Computed values

Calculations on ScBi (P63/mmc) with r²SCAN+rVV10 yield a Sc 3d partial density of states at the Fermi level per eV per Sc atom of 0.32, a Bi 6s partial density of states at the Fermi level per eV per Bi atom of 0.001 and a Bi 6p partial density of states at the Fermi level per eV per Bi atom of 0.063. With r²SCAN+U, we obtain for MgMnSc2O6 (R-3) a NV (300 K) of 1.7e+20 cm⁻³, a VB1–VB2 splitting in the spin channel of the VBM of 0.21 eV and an energy distance to the opposite-spin VBM of 0.04 eV. With r2SCAN, we obtain for Tutton salt Tl2Zn(SO4)2·6H2O a Vzz at the Tl nucleus of -3.65 ×10²¹ V/m², an EFG asymmetry parameter η at the Tl site of 0.56, a Vzz at the Zn nucleus of -3.06 ×10²¹ V/m², an EFG asymmetry parameter η at the Zn site of 0.60, a size of the Zn NMR quadrupolar coupling CQ of 9.03 MHz and a frequency of the uppermost Zn NQR line of 2.55 MHz. Calculations on Cs2PbZrO4 (Pmmn) with r2SCAN yield a Vzz at the Zr nucleus of -6.03 ×10²¹ V/m², an EFG asymmetry parameter η at the Zr site of 0.10, a size of the Zr NMR quadrupolar coupling CQ of 25.7 MHz and a frequency of the uppermost Zr NQR line of 7.69 MHz. With HSE06, we obtain for K2S3Si (P-1, No. 2) a theoretical smallest direct gap of 4.02 eV and a theoretical E_gap with SO coupling of 3.93 eV. Calculations on MnO8Pa2Zn (C2, No. 5) with r2SCAN yield an electron m* at 3° relative to [10−1] of 2.5 m0, an electron effective mass along [010] of 5.3 m0 and an electron m* at 19° relative to [101] of 15 m0. Calculations on CFeHf (P-62m, No. 189) with r2SCAN yield an average Hf Bader charge of 1.73 e, an average Fe Bader charge of -0.03 e and an average C Bader charge of -1.70 e. Calculations on C14H13O5P (P-1) with r²SCAN+rVV10 yield a me* (DOS) of 6.4 m0, an effective DOS Nc (T = 300 K) of 4.1e+20 cm⁻³, a splitting between the lowest and second-lowest conduction bands of 0.46 eV, a valence-band hole effective mass of 8.7 m0, a mh* (DOS) of 8.3 m0 and a NV (300 K) of 6e+20 cm⁻³. Calculations on Sc2MgZn3 (P-3m1) with r2SCAN yield an average imaginary part of the interband relative permittivity (800–2500 nm) of 27. With r2SCAN, we obtain for Y2GaSi2 (Immm) a volume-normalised absorption cross-section of a small spherical particle in water over 400–700 nm of 13 μm²/μm³ and a volume-normalised absorption cross-section of a small spherical particle in water over 700–1350 nm of 4.8 μm²/μm³. With r2SCAN, we obtain for BaVAsO6 (P312) a second-order elastic constant C11 of 231 GPa, a second-order elastic constant C12 of 120 GPa, a second-order elastic constant C13 of 57.4 GPa, a second-order elastic constant C33 of 134 GPa, a second-order elastic constant C44 of 38.0 GPa and a second-order elastic constant C15 of -22.9 GPa. Calculations on CoMgY2 (P4/mmm, No. 123) with r2SCAN yield a Vzz at the Y nucleus of 1.13 ×10²¹ V/m², an EFG asymmetry parameter η at the Y site of 0.00, a Vzz at the Mg nucleus of -0.83 ×10²¹ V/m², an EFG asymmetry parameter η at the Mg site of 0.00, a size of the Mg NMR quadrupolar coupling CQ of 4.02 MHz and a frequency of the uppermost Mg NQR line of 1.20 MHz. With r²SCAN+U shifted to the HSE06 gap, we obtain for AsCsF6Ni (C2, No. 5) a photon energy hν at the 1 per micron onset of direct absorption of 5.21 eV, a theoretical absorption onset relative to the band gap of 0.03 eV, a photon energy hν at the 10 per micron onset of direct absorption of 6.66 eV, an α_dir(589 nm) of 0.00 per μm and an ideal PCE at 0.5 μm absorber thickness (direct transitions only) of 0.0 %. With r²SCAN+rVV10, we obtain for Y4C2Se (R-3m) an E_f of -0.98 eV/atom. With r²SCAN+rVV10, we obtain for La3PSb2 (Fddd, No. 70) a Bader volume averaged over La sites of 23.8 Å^3, a Bader volume averaged over Sb sites of 43.5 Å^3 and a Bader volume averaged over P sites of 35.4 Å^3. Calculations on BiCuNpO6 (P-31c, No. 163) with r2SCAN yield a conduction-band effective mass of 7.30 m0. Calculations on Fe3NiO12Sr4 (Im-3m, No. 229) with r²SCAN+U yield a volume-normalised absorption cross-section of a small spherical particle in water over 400–700 nm of 18 μm²/μm³ and a volume-normalised absorption cross-section of a small spherical particle in water over 700–1350 nm of 17 μm²/μm³. Calculations on MoMn4Ru (F-43m) with r2SCAN yield a Vzz at the Mo nucleus of -3.24 ×10²¹ V/m², an EFG asymmetry parameter η at the Mo site of 0.08, a size of the Mo NMR quadrupolar coupling CQ of 1.73 MHz, a frequency of the uppermost Mo NQR line of 0.517 MHz, a Vzz at the Mn nucleus of 0.95 ×10²¹ V/m² and an EFG asymmetry parameter η at the Mn site of 0.94. With r²SCAN+U, we obtain for CoCsHO10P3 (C2, No. 5) a size of the Co NMR quadrupolar coupling CQ of 200 MHz, a frequency of the uppermost Co NQR line of 41.2 MHz, a Vzz at the H nucleus of 0.53 ×10²¹ V/m², an EFG asymmetry parameter η at the H site of 0.16, a size of the H NMR quadrupolar coupling CQ of 0.037 MHz and a frequency of the uppermost H NQR line of 0.029 MHz. With r2SCAN, we obtain for TiNiPdAu (I-4m2) a G of 69.5 GPa, a Young modulus of 186 GPa, a Poisson ratio (ν) of 0.34, a density of 11.9 g/cm³, a bulk modulus of elasticity of 193 GPa and a universal anisotropy of 1.6. Calculations on Tl3AgF6 (C2/m) with r2SCAN yield a closest Tl–F contact distance of 2.17 Å and a closest Ag–F contact distance of 2.38 Å. Calculations on Bi4P6Se18 (P-1, No. 2) with r²SCAN+rVV10 yield a second-order elastic constant C44 of 10.7 GPa, a second-order elastic constant C55 of 15.8 GPa, a second-order elastic constant C66 of 15.0 GPa, a second-order elastic constant C14 of 1.1 GPa, a second-order elastic constant C15 of -0.6 GPa and a second-order elastic constant C16 of 1.2 GPa. Calculations on CrMnRuV (F-43m, No. 216) with r2SCAN yield a plasma frequency ωp of 1.56 eV, a Fermi velocity vF (rms) of 2.58 ×10⁵ m/s, a product of electrical resistivity ρ and carrier mean free path λ of 58.5 ×10⁻¹⁶ Ω m² and a degree of transport spin polarisation of 12 %. With r2SCAN, we obtain for alpha-AlH4Li a theoretical energy band gap of 5.14 eV. With r2SCAN, we obtain for FeNaNbSe3 (P2_1/m, No. 11) a bulk modulus of 43 GPa. With r2SCAN, we obtain for SrPtIn (P21/m) an atomic volume of 24.5 Å³/atom. Calculations on NbMo3B4 (Amm2) with r2SCAN yield a bulk modulus of 310 GPa. With r²SCAN+U+rVV10, we obtain for C10H24CoN2O16S2 (P-1, No. 2) a closest Co–O contact distance of 2.04 Å. Calculations on Ba5InSe6 (C2/m, No. 12) with r²SCAN+rVV10 yield a closest In–Se contact distance of 3.14 Å and a closest Ba–Se contact distance of 3.25 Å. With r2SCAN, we obtain for O5P2 (P4_12_12, No. 92) a conduction-band effective mass of 0.53 m0. With r²SCAN+U, we obtain for SrCo2(HAsO4)(AsO4)(OH)·H2O (P2_1/c, No. 14) a maximum spin moment within an atomic sphere of 2.63 μB, a mean spin-splitting energy over the uppermost 1 eV of the occupied bands of 0.004 eV, a splitting between spin-up and spin-down bands averaged over the bottom 1 eV of empty states of 0.009 eV and a min E(other magnetic orders) − min E(altermagnetic orders) of 0.0 meV per magnetic atom. Calculations on La3NiSi3 (Imm2) with r2SCAN yield a plasma frequency ωp of 1.85 eV, a Fermi velocity vF (rms) of 2.21 ×10⁵ m/s, a product of electrical resistivity ρ and carrier mean free path λ of 35.5 ×10⁻¹⁶ Ω m², a plasma frequency along the direction where it is lowest of 1.01 eV, a largest principal plasma frequency of 2.41 eV and a best-axis ρλ of 23.0 ×10⁻¹⁶ Ω m².